Simulation summary

rhombohedral Sc3VRu4 (R-3m), biaxial ε_∥ = +1.5%, (0001) plane by rSCAN → electronic DOS in a window of about ±0.2 eV centered on the Fermi energy 0.537 states/eV per atom
orthorhombic Zn8SeTe7 (Pmm2), applied [100]–[001] shear of +1.2% by BEEF-vdW → calculated minimum direct band gap 1.034 eV
tetragonal Zn4MnSe4Te (I-4) by r2SCANh → net spin moment 0.5 μB/atom
orthorhombic CoPtAgCu (Pmm2) by LDA → net spin moment 0.4 μB/atom